DFT results

MgCd₃Te₄ (space group P-43m) | r2SCAN with spin-orbit coupling | band gap with spin-orbit coupling in r2SCAN 1.41 eV